DFT results

[r²SCAN+rVV10] Si(001)-2×1 with all other surface sites capped by H, band of the symmetric Si-H stretch of SiH2 bonded to Ge and Si (one mode per cell) at the reacting site after the step Si2H6(g) → Si2H5* + H* (at the two atoms of one dimer (bare Si and bare Ge)), lateral cell size 2.4 nm² (remark: the product may have lower forms): mean internuclear distance r of the bonds taking part in the stretch = 1.489 Å, longitudinal interatomic force constant (Cartesian IFC) of the bond = 16.3 eV/Å²
[PBEsol] a-SiO2 terminated by OH at an areal density of 4.1 nm⁻², band of the O-H stretch of hydrogen-bonded OH bonded to Si (the 2nd highest in wavenumber of 3 such; one mode per cell) at the reacting site before the step O-H* + HfCl4 → O-HfCl3* + HCl, lateral cell size 1.5 nm² (remark: one small patch, and a learned potential made the glass): mean internuclear distance r of the bonds taking part in the stretch = 0.994 Å